First-principles data

Cd1 S2 Se1 Zn2 (Imm2) by SevenNet-l3i5 (machine-learned potential) => highest zone-centre vibration of the computed cell 286.3 cm⁻¹
C2 Ga1 In1 Mn6 (Fm-3m), +2% uniaxial strain along [001], other dimensions held by AM05 => density of states within about 0.2 eV of the Fermi level 0.975 states/eV per atom, spin polarisation near the Fermi level -12.65 %, largest spin moment on one atom 2.898 μB
Al2 Pt1 Zr6 (P-62m) by PET-OMAD-S (machine-learned potential) => volume 20.4 Å³/atom
Cu3 Nb1 (I4/mmm) by PET-OMAD-S (machine-learned potential) => volume 13.0 Å³/atom
Be1 Cd2 Mg2 Te5 (R3m) by DFT (r2SCAN) => formation energy -0.69 eV/atom
Ba4 N1 P1 (P2/m) by DFT-LDA (remark: doubtful: it includes the strain energy of another functional's geometry) => formation energy -0.72 eV/atom
Al2 Rh1 Zr1 (P4/mmm) by SCAN+rVV10 => formation energy -0.72 eV/atom
As1 Ga3 In1 N1 P2 (Pmm2) by hybrid DFT (HSE06) => calculated band gap 0.56 eV